Q: What does r2SCAN give for La3MnGaSe7 (space group P63) (remark: not the ground state)?
A: The largest spin moment on one atom is 4.471 μB.

Q: What does r2SCAN+rVV10 give for a chlorine substitutional on sulfur (site 2 of 4) in MnSb$_{2}$S$_{4}$ (space group P$\bar{1}$) (1-in-16 replacement) (remark: not the ground state)?
A: The lattice constant a is 3.910 Å, the lattice constant b is 6.525 Å, the lattice constant c is 13.79 Å, the mean distance from the doped site to its 3 nearest neighbours is 2.796 Å and the change in volume per atom is 0.783 %.

Task: estimate the r2SCAN result for a zinc substitutional on indium (site 3 of 3) in In$_{6}$As$_{5}$Sb (space group P$\bar{4}$m2) (Zn doping level: 16.7%).
Answer: lattice constant a 4.301 Å, lattice constant c 18.42 Å, mean distance from the doped site to its 4 nearest neighbours 2.492 Å and change in volume per atom -4.024 %

Task: estimate the HSE06 result for the (11$\bar{2}$0) surface of ScInS$_{2}$ (space group P6$_{3}$/mmc) (5.5 Å thick film).
Answer: calculated band gap 1.9 eV

Q: What does PBEsol give for the (110) surface of Au2AgZn (space group P4/mmm) (10.4 Å film) (remark: doubtful)?
A: The work function is 4.7 eV.

Q: What does PBEsol+D3 give for a neutral gallium-site vacancy (site 5 of 8) in a sheet of Ga$_{4}$Te$_{2}$SeS (32-atom simulation cell)?
A: The calculated widest gap near the Fermi level is 1.325 eV and the calculated gap between filled and empty levels is 0.058 eV.

Task: estimate the PBEsol result for a neutral vanadium-site vacancy (site 2 of 2) in RbVSe$_{2}$ (space group Fddd) (32-atom simulation cell).
Answer: mean outward shift of the defect site's first shell of neighbours 0.086 Å and largest shift of a host atom 0.230 Å

Q: What does r2SCAN give for Ba$_{2}$HgAsSb (space group P2$_{1}$/m)?
A: The lattice constant a is 8.123 Å, the lattice constant b is 4.765 Å, the lattice constant c is 10.01 Å, the density is 6.008 g/cm³, the mean distance to the nearest neighbour is 2.872 Å and the β of the conventional cell is 106.5 °.